With HSE, we obtain for NaTi7Al4N4 (space group Pm) (close pair) (remark: doubtful: it includes the strain energy of another functional's geometry) a binding energy Eb of the defect pair (negative for attraction) of -0.019 eV.
Calculations on K9Ba9Sb8Te (space group R3m) (long dopant–dopant distance) with GGA-PBEsol yield a binding energy Eb of the defect pair (negative for attraction) of 0.146 eV.
With GGA-PBEsol, we obtain for Ti7FeIn4N4 (space group C2/m) (dopants on nearby sites) (remark: doubtful) a binding energy Eb of the defect pair (negative for attraction) of 0.159 eV.
With r2SCAN-L, we obtain for Rh15Ir2Pt19 (space group Cm) (middle impurity pair) (remark: doubtful: it includes the strain energy of another functional's geometry) a binding energy Eb of the defect pair (negative for attraction) of 0.000 eV.
Calculations on TaTi9Rh6 (space group Cm) (long dopant–dopant distance) with PET-OMAD-S (machine-learned potential) yield a binding energy Eb of the defect pair (negative for attraction) of -0.586 eV.
With GGA-PBEsol, we obtain for Ru7SSi8 (space group P1) (middle impurity pair) (remark: doubtful: a label or description may not fit the structure that was computed) a binding energy Eb of the defect pair (negative for attraction) of -0.578 eV.
Calculations on PtAu5Sn6Sb6 (space group R3) (dopants on nearby sites) with r²SCAN (remark: doubtful: the reference from which the result counts may be unsound) yield a binding energy Eb of the defect pair (negative for attraction) of 0.085 eV.
With PET-OMAD-S (machine-learned potential), we obtain for Hf7Nb12Mo2W7C21 (space group P1) (dopants on nearby sites) (remark: doubtful: the cells may differ in a second way, such as a distortion that only some of them made, so their differences needn't come from the stated change) a binding energy Eb of the defect pair (negative for attraction) of -0.010 eV.